With LAK, we obtain for orthorhombic HfRhSi (hafnium rhodium silicide) (Pnma, #62) (r2SCAN cell and atomic positions, with c > a > b) a specific Sharvin conductance, (001) plane of 0.456 ×10¹⁵ S/m², a specific Sharvin conductance, (100) plane of 0.400 ×10¹⁵ S/m², a specific Sharvin conductance, (010) plane of 0.469 ×10¹⁵ S/m², a specific Sharvin conductance, (110) plane of 0.449 ×10¹⁵ S/m², a specific Sharvin conductance, (101) plane of 0.447 ×10¹⁵ S/m² and a specific Sharvin conductance, (011) plane of 0.480 ×10¹⁵ S/m². With ωB97M-V//r²SCAN+rVV10, we obtain for the reaction N-[C3H7Cl2Si]* + HfCl4 → N-HfCl3* + [C3H7Cl2Si]Cl at a full inhibitor layer of trichloro(propyl)silane (bound by Si(nPr)Cl3 + H* → SiC3H7Cl2* + HCl; 2.6 per nm²), less one molecule per cell, on a-Si₃N₄ slab terminated by NH₂ (4.3 nm⁻²) and NH (4.3 nm⁻²) (1.16 nm² surface unit cell) (remark: not checked against measurements; an unconfirmed saddle; its edge-sharing tetrahedra may be unusually reactive; one patch of a glass that a learned potential made; the slab has a lower form) a saddle-point energy relative to the isolated reactants of 0.64 eV and an activation barrier relative to the adsorbed state of 1.26 eV. With r²SCAN+rVV10, we obtain for B_P in zinc-blende indium monophosphide a shortest B–In separation, defect charge -1 of 2.25 angstrom and a displacement of B from the lattice site in charge state -1 of 0.02 angstrom. Calculations on the reaction O-[C3H9Si]* + HfI4 → O-HfI3* + [C3H9Si]I at a full inhibitor layer of (dimethylamino)trimethylsilane (bound by SiMe3(NMe2) + H* → SiC3H9* + C2H7N; 2.5 per nm²) on a-HfO₂ slab with 6.7 surface OH per nm² (1.19 nm² surface unit cell) with ωB97M-V//r²SCAN+rVV10 (remark: not checked against measurements; one patch of a glass that a learned potential made) yield an overall reaction energy, separated reactants to separated products of -0.38 eV. With DFT-r2SCAN, we obtain for an O atom (bonded to 3 In; to 4 In without the defect; 2.78 Å from the defect) at interstitial H (charge -1; as a hydroxyl; nearest metals Ga at 2.3 Å, Ga at 2.5 Å, Zn at 2.8 Å, In at 2.9 Å and In at 3.0 Å) in a-InGaZnO₄ (remark: such values missed their lab check; a learned potential made the glass; it may ionize in a larger cell; metals trap two of the electrons, and in HSE06 such forms are almost never as stable as charge +1; includes a lasting rearrangement of the glass) a ¹⁷O QCC (C_Q) of 4.14 MHz and an electric field gradient asymmetry parameter of 0.13. With DFT-r2SCAN, we obtain for Si at the symmetric [11̄00] tilt grain boundary with (112̄3) boundary plane in hcp Ru (A = 0.83 nm² per solute) (remark: only its sign was checked against measurements; the host has moments that may be an artifact) a solute-induced change in the work of separation per solute atom in the Rice-Wang model, lowest-energy site on either fracture surface (negative = embrittling) of -0.88 eV and a solute-induced change in work of separation, with the solute at its most stable site on either fracture surface of -0.17 J/m². Calculations on the initial uptake of tricarbonyl(trimethylenemethane)ruthenium with no inhibitor on pristine Ru(0001) compared to a-Al₂O₃ with a surface OH density of 7.2 per nm² (10 Pa precursor partial pressure) with transition-state theory on rev-vdW-DF2//r²SCAN+rVV10 (no better than guessing on published processes) (remark: this method missed its lab check on sticking probabilities; first steps on ideal surfaces, not a film's selectivity; one patch of a glass that a learned potential made; the limits are for a further step that takes 1 s or no time; the slab has a lower form; this approach missed its lab check on selectivity; uptake on Ru(0001) may be too high) yield a lower estimate of log10 of the relative uptake rate, Ru(0001) vs. Al₂O₃, at T = 150 °C of 9.8, a lower estimate of log10 of the relative uptake rate, Ru(0001) vs. Al₂O₃, at T = 250 °C of 9.0, a lower estimate of log10 of the relative uptake rate, Ru(0001) vs. Al₂O₃, at T = 350 °C of 8.5, an upper limit of the log10 uptake-rate ratio Ru(0001)/Al₂O₃ at 150 °C of 13.6, an upper limit of the log10 uptake-rate ratio Ru(0001)/Al₂O₃ at 250 °C of 12.2 and an upper limit of the log10 uptake-rate ratio Ru(0001)/Al₂O₃ at 350 °C of 12.0. Calculations on adsorbed cyclo-C(CH₃)(SiH)CHCHCHCH on the Si-terminated (210) surface of HfSi (indexed with b < c < a) with rev-vdW-DF2 (remark: this method missed its lab check) yield a reaction energy to form it from the gases CH₄, SiH₄ and H₂ of 5.21 eV. Calculations on the aqueous oxidation of the Si-H bond of Si(OSiH3)(SiH3)(OH)-H (a cluster model of silicon with oxygen) by H2O2 (1 M etchant, +3 explicit H2O, multi-step oxidation) with ωB97M-V/SMD//B3LYP-D4 (remark: this method missed its lab check; in ωB97M-V/SMD it lies below a neighboring minimum, so is no barrier from that side) yield a Gibbs energy of activation for TS1 measured from the separated reactants (Si-O formation and H transfer, 25 °C) of 58.6 kJ mol⁻¹. Calculations on the gas-phase dissociation MoCpCl(CO)2⁺ → MoCp(CO)2 + Cl⁺ with ωB97M-V//ωB97X-D3(BJ) (remark: not checked against measurements) yield an E_diss at 0 K of 9.93 eV. Calculations on SiHF3 adsorbed on Si-terminated NbSi2(10-12) with optB88-vdW//rev-vdW-DF2 (remark: the same calculation in rev-vdW-DF2 missed its lab check; some starts fell apart, so it may be short-lived) yield an E_ads (negative if bound) of -0.30 eV and a reaction energy to form it from the gases HF, SiH₄ and H₂ of -4.37 eV. Calculations on H-atom loss on electron ionization of gaseous IrHCl₃ (products: IrCl₃⁺ + H + 2 e⁻) with ωB97M-V//ωB97X-D3(BJ) (remark: not checked against measurements; a ground state's spin is unsure) yield an Eth (thermochemical, 0 K) of 12.19 eV. With scalar-relativistic LDA, we obtain for an isolated pair of neutral Cr and Tl atoms (lowest electronic state found, head-on collision, by centre-of-mass energy) (remark: not checked against measurements) an apsis of the collision at 300 eV of 0.883 angstrom, an apsis of the collision at 1000 eV of 0.652 angstrom and an apsis of the collision at 3000 eV of 0.470 angstrom. Calculations on Re_Ge in rhombohedral germanium(II) telluride (chemical potentials referenced to the elemental phases) with rev-vdW-DF2 with HSE06 band edges (remark: not checked against measurements) yield a formation energy for EF in the middle of the band gap of 3.02 eV and a lowest-formation-energy charge state at midgap of 0.00 e. With ωB97M-V//ωB97X-D3(BJ), we obtain for gaseous AsHI (name: hydridoiodoarsenic) an As 4p character of the vertically ionized orbital of 77 %, an I 5p character of the vertically ionized orbital of 22 % and a √⟨r²⟩ of the orbital emptied upon vertical ionization of 1.8 angstrom. Calculations on gaseous SO2(OH) (name: hydroxodioxosulfur) with CCSD(T)//ωB97X-D3(BJ) (remark: not checked against measurements) yield a vertical ionization potential of 10.73 eV, an IE_ad of 9.51 eV, an electron affinity at the fixed neutral geometry of 2.39 eV, an adiabatic electron affinity (AEA) of 3.29 eV and an anion vertical detachment energy of 3.92 eV. Calculations on a Ga atom (bonded to 5 O; 3.53 Å from the defect) at an O vacancy holding one H (charge +1; as H on metal; the missing O was bonded to 3 Ga; nearest metals Ga at 2.0 Å, Ga at 2.4 Å, Ga at 2.5 Å, Ga at 3.1 Å and Zn at 3.5 Å) in amorphous gallium-zinc oxide (5:1 Ga:Zn) with LAK on r²SCAN geometries (remark: such values missed their lab check; a learned potential made the glass; the sign means little, as η is near 1) yield a NQCC C_Q for Ga-71 of 8.9 MHz. With HSE06-D3(BJ)//r²SCAN+rVV10, we obtain for the reaction O-H* + MoCl5 → O-MoCl4* + HCl (first ligand exchange) on silanol-terminated SiO₂(101) in the α-cristobalite structure, αOH = 4.9 OH/nm² (single silanols only) (surface cell area 1.63 nm²) (remark: r2SCAN+rVV10 missed its lab check on barriers) an Ea from the adsorbed state of 0.52 eV, an energy of the transition state above the separated reactants of -0.49 eV, an Ea,rev (from an intermediate) of 0.66 eV and a maximum uphill energy along the full pathway through desorption, from any state to any later one of 0.52 eV. With rev-vdW-DF2, we obtain for SiH₃SiH₂ adsorbed on N(CH₃)₂-precovered Mo(110) with 2.7 N(CH₃)₂ per nm² (1.12 nm² surface supercell) (remark: the layer rearranges into a higher form than its reference, and a lower one may exist; an adsorbate has partly split; an adsorbed state may be short-lived) a nearest-neighbour Si_ads–Mo_surf distance of 2.50 angstrom, a nearest-neighbour H_ads–Mo_surf distance of 1.83 angstrom, a longest silicon-hydrogen bond length in the adsorbate of 1.78 angstrom and an intra-adsorbate Si–Si bond length of 2.84 angstrom. With PBE0-D3(BJ), we obtain for the gas-phase reaction Ge(hmds)2 + HF → GeF(hmds) + SiMe3(NHSiMe3) (hmds: bis(trimethylsilyl)amido) (remark: not checked against measurements; the reactants first form a complex; the barrier from the reactants' complex may be much higher) a one-step activation enthalpy at 298 K relative to the separated reactants of -15.7 kJ mol⁻¹ and an entropy of the transition state relative to the separated reactants at 298 K and 1 bar, single step of -147 J/(mol K). With r²SCAN+rVV10, we obtain for the ligand transfer F* + AlCl(CH3)2 → CH3* + AlFCl(CH3), which hands CH3 to a top Zr atom (originally bonded to 5 F and 3 O) on F-covered monoclinic ZrO₂(1̄11), 18.0 F atoms/nm² (surface unit cell of 1.33 nm²) (remark: the starting site has a lower form; the surface is metastable, as it has a lower form) a ΔE_ZPE for the barrier measured from the adsorbed state of -0.01 eV, a difference in zero-point vibrational energy between the transition state and the separated reactants of 0.05 eV, a zero-point correction to the adsorption energy before reaction of 0.06 eV and a zero-point energy correction to the reaction energy, from separated reactants to separated products of 0.00 eV. With HSE06-D3(BJ)//r²SCAN+rVV10 with a ωB97M-V cluster correction, we obtain for the etch step (*Si)3Si• + ClF3(g) → (*Si)3SiF + ClF2(g) (the dangling bond taking F from ClF3) on Si(111) surface with each topmost Si atom bonded to one H atom (1.15 nm² supercell) (remark: not checked against measurements; other bonds change too) an overall reaction energy (isolated reactants to isolated products) of -3.77 eV and an energy of the adsorbed products relative to the separated reactants of -3.51 eV. With HSE06-D3(BJ)//r²SCAN+rVV10, we obtain for the reaction N (adatom) + Ge (top layer) → N (top layer) + Ge (adatom) (incorporation of an adatom) on bare germanium (001) wafer surface, 2×1 reconstructed (surface cell area 2.56 nm²) (remark: not checked against measurements; includes a rearrangement of the surface) an incorporation energy ΔE (exothermic negative) of -0.06 eV. With DFT-r2SCAN, we obtain for F at the Mo(110)/α-quartz SiO₂(0001) coincidence interface with O-terminated SiO₂ (most stable interstitial site, solute density one per 1.19 nm², cells matched 17:6 at the surfaces, in-plane twist 4.7°, SiO₂ strains -0.9% and -4.3%) (remark: not checked against measurements; an idealized interface, with no sites tried inside the SiO2; the partner has distorted) a ΔE_seg (bulk Mo substitutional reference, negative = exothermic segregation) of -4.66 eV. Calculations on the reaction 1/2 I2(g) → I(surface) on initially clean Ir(111) after adsorption of 3.9 I atoms per nm² (surface unit cell of 0.76 nm²) with RPBE//r²SCAN+rVV10 (remark: r2SCAN+rVV10 missed its lab check) yield an avg. reaction energy, zero to current coverage of -1.20 eV and a mean ΔE_rxn from 1.3 nm⁻² up to this coverage of -1.14 eV. With optB88-vdW//rev-vdW-DF2, we obtain for Ti(CH3C(CH2)CH3)(N(CH3)2)2Cl adsorbed on Al-terminated Al3Ti(110) (remark: the same calculation in rev-vdW-DF2 missed its lab check) a formation energy with Ti(s), CH₄(g), NH₃(g), HCl(g) and H₂(g) as reference species of 2.25 eV. Calculations on As on O's site in wurtzite ZnO (P63mc) with DFT-HSE06 (remark: not checked against measurements) yield an emission bandwidth at 300 K for hole capture by a center of charge -1 of 0.47 eV. Calculations on hexagonal Ba₃CrN₃ (barium chromium nitride) (P6₃/m, #176) (cell and coordinates from the r²SCAN meta-GGA) with LAK + Boltzmann transport with a constant mean free path (remark: not checked against measurements; the structure isn't fully relaxed) yield an orbital MR (B ⊥ I, Bλ = 100 T nm, three-axis average) of 0.54 %, an orbital MR (B ⊥ I, Bλ = 1000 T nm, three-axis average) of 43 %, an orbital LMR at B × MFP = 100 T nm (mean of three axes) of 0.36 % and an orbital LMR at B × MFP = 1000 T nm (mean of three axes) of 23 %. Calculations on the reaction AsH2C(CH3)3(g) → AsHC(CH3)3* + H* (dissociative adsorption) at the two atoms of one dimer (bare Ge and bare Ge) on Si(001)-(2×1):H surface, apart from the reacting sites (surface cell area 2.36 nm²) with r²SCAN+rVV10 yield a ZPE(TS) − ZPE(adsorbed state) of -0.08 eV, a change in the transition-state energy on including ZPE, versus separated reactants of -0.05 eV, a zero-point energy correction to the adsorption energy before reaction of 0.03 eV and a ZPE(product) − ZPE(separated reactants) of 0.01 eV. Calculations on adsorbed CNH on Co/Si-terminated CoSi₂(110) with r²SCAN+rVV10//rev-vdW-DF2 (remark: the same calculation in rev-vdW-DF2 missed its lab check) yield a reaction energy to form it from the gases CH₄, NH₃ and H₂ of 2.26 eV. Calculations on the Si_Ga-C_O complex in monoclinic gallium sesquioxide (charge -1, on the O site with 4 Ga at 1.87 to 2.07 Å and the Ga site with 4 O at 1.84 to 1.87 Å, atom: C with 1 Si at 1.76 Å and 3 Ga at 1.95 to 2.00 Å, part of the defect) with r²SCAN ΔSCF (remark: such values missed their lab check; less sure, as charge may have moved towards the hole) yield a C 1s binding energy minus that of interstitial carbon in charge state +4 of -11.59 eV and a C 1s XPS shift due to final-state effects (referenced to interstitial carbon in the +4 charge state) of -1.08 eV. With PBEsol + Boltzmann transport with a constant relaxation time, we obtain for epsilon-NiIn (P6/mmm) (r2SCAN structure) (remark: the same calculation in r2SCAN missed its lab check on Hall coefficients for a constant mean free path; so anisotropic that a polycrystal's value can lie far from the mean) an ordinary Hall coefficient for B ∥ a and ωcτ ≪ 1 at 295 K (RH < 0 for electrons) of 1.84 ×10⁻¹⁰ m³/C, an ordinary Hall coefficient R0 in the low-field limit (T = 295 K, H ∥ c, negative for electrons) of -5.38 ×10⁻¹⁰ m³/C and a direction-averaged ordinary low-field Hall coefficient RH at 295 K (negative for electrons) of -0.571 ×10⁻¹⁰ m³/C.